Computed values

When P on Si's site in β-Si3N4 (P63/m) (charge -3, P relaxed off the site, like an interstitial beside a vacancy) is calculated with r²SCAN, the distance from P to N (the 3rd nearest N among the neighbors of P and of its starting site) is 2.83 Å, the stretching force constant between P and N (the 3rd nearest N among the neighbors of P and of its starting site) is 1.0 eV/Å², the distance from P to N (the 4th nearest N among the neighbors of P and of its starting site) is 3.56 Å and the stretching force constant between P and N (the 4th nearest N among the neighbors of P and of its starting site) is -0.4 eV/Å².